Computed values

- Si, complex formed by substitutional selenium and an interstitial fluorine atom (Se_Si–F_i), charge 0, spin 1/2, about Cs symmetry, nucleus: Si with 3 Si at 2.34 to 2.35 Å and 1 Se at 2.42 Å, with the most spin, mean of 2 alike: PBEsol on HSE06 geometries (remark: probably depends on the cell's size; sensitive to the k-mesh) Voronoi atomic spin population ρ 0.051 electrons
- chd adsorbed on Mo(110) precovered with 5.3 Br per nm², 1.12 nm² cell, chd: 1,3-cyclohexadiene: RPBE//rev-vdW-DF2 (remark: the same calculation in rev-vdW-DF2 missed its lab check on clean surfaces; the layer rearranges into a higher form than its reference, and a lower one may exist) Ead (negative = bound) 0.69 eV, ΔE_ads relative to the clean surface (positive = weaker adsorption) 1.69 eV